compound; space group; system; method; ¹⁷O NQCC [MHz]; N↑ − N↓ in the atom's Voronoi cell [electrons]
monoclinic HfO2; P21/c; Mg on Hf's site next to interstitial Cu, charge +2, spin 1/2, about C1 symmetry, nucleus: O with 1 Cu at 1.81 Å, 2 Hf at 2.17 to 2.27 Å and 1 Mg at 2.23 Å, 2.71 Å from the atom with the most spin; r2SCAN on HSE06 geometries; -7.09; 0.064
α-Al2O3; R-3c; Nb on Al's site, charge -1, spin 3/2, about C3 symmetry, nucleus: O with 3 Al at 1.81 to 1.98 Å and 1 Nb at 2.16 Å, 2.16 Å from the atom with the most spin, mean of 3 alike; r2SCAN on HSE06 geometries; 2.43; 0.082